Calculated properties

r²SCAN with HSE06's shift run on amorphous Ge30As20Sb20Te30 (remark: a learned potential made the glass) finished: optical constant n at 1550 nm = 5.051
r2SCAN meta-GGA run on amorphous SiB8.8N10.2 (2.297 g/cm3) (remark: a learned potential made the glass) finished: static relative permittivity = 6.68
r2SCAN meta-GGA run on amorphous Si50Ca42Al8 oxynitride with 40% N (remark: a learned potential made the glass) finished: static relative permittivity = 10.2
r²SCAN+rVV10 run on amorphous Si29.1B5.1O65.8 (remark: a learned potential made the glass) finished: dens. = 2.126 g/cm³, Young modulus = 53.6 GPa, mean coordination of the cations = 3.85, average bond distance = 1.591 Å, formation energy relative to the pure elements = -2.92 eV per atom
r²SCAN+D3 run on amorphous GaSiS (atomic ratio Ga:Si:S = 15:20:65) (remark: a learned potential made the glass) finished: calculated band gap E_g excluding band-tail states = 2.93 eV
a learned potential run on amorphous Si49Al31La20 oxide finished: dens. = 3.303 g/cm³, number density of atoms = 70.17 atoms/nm³, average cation CN = 4.668
r²SCAN+rVV10 run on amorphous Si21.3Al7.4Mg5.1B2.9O63.2 (remark: a learned potential made the glass) finished: dens. = 2.534 g/cm³, Young modulus = 77.9 GPa, mean coordination of the cations = 4.06, average bond distance = 1.707 Å, formation energy relative to the pure elements = -2.98 eV per atom
r²SCAN+rVV10 run on amorphous Si–Al–O–N (31.4 at.% Si, 7.8 at.% Al, 33.4 at.% O and 27.4 at.% N) (remark: a learned potential made the glass) finished: dens. = 2.773 g/cm³, Young modulus = 155 GPa, mean coordination of the cations = 4.01, average bond distance = 1.713 Å, formation energy relative to the pure elements = -2.06 eV per atom